First-principles data

Formula; Case; Method; Remark; ALD window upper limit (scan range 50–400 °C) [°C]
thermal ALD of Ru on Ru(0001) from Ru(C6H6)(chd), then O3, then H2; doses: 10 Pa for 2 s then 100 Pa for 10 s then 100 Pa for 10 s, with 5 s purges, chd: 1,3-cyclohexadiene; a mean-field microkinetic model on rev-vdW-DF2 (worse than guessing on published processes); "this model missed its lab check; depends on steps whose barriers are unknown; the model has no sink for the precursor's carbon, so any that stays limits growth; no sign that the precursor is stable; rests on which adsorbates are assumed to crowd each other; the precursor may go on decomposing, so the real window may end far lower; the film may be impure"; 400
Rh(acac)(cod)–purge–H2O2–purge sequence for thermal ALD of Rh on Rh(111); doses: 10 Pa for 2 s then 100 Pa for 10 s, with 5 s purges, acac: acetylacetonate, cod: 1,5-cyclooctadiene; a mean-field microkinetic model on r²SCAN+rVV10//rev-vdW-DF2 (worse than guessing on published processes); "this model missed its lab check; the model has no sink for the precursor's carbon, so any that stays limits growth; no sign that the precursor is stable; the slab's lower magnetic state isn't used"; 400